[r2SCAN] Si-intercalated hcp Ru(0001) / hcp Ru(0001) junction at 7 Si atoms per nm², bottom-up layer sequence, 0° between close-packed rows (remark: an idealized interface; a lower structure may exist): Bader net charge per nm² of interface, Si = 2.8 e/nm²
[r2SCAN] CsCl-structured NiAl(110) on both sides of 6.9 Si atoms per square nanometre, bottom-up layer sequence, 0° between close-packed rows (remark: an idealized interface; a lower structure may exist): Bader net charge per nm² of interface, Si = -0.4 e/nm²
[r2SCAN] fcc iridium (111) junction containing 3.5 silicon atoms per square nanometre at the interface, lower layer first, close-packed directions parallel, aligned electrodes (remark: an idealized interface): Bader net charge per nm² of interface, Si = 4.2 e/nm²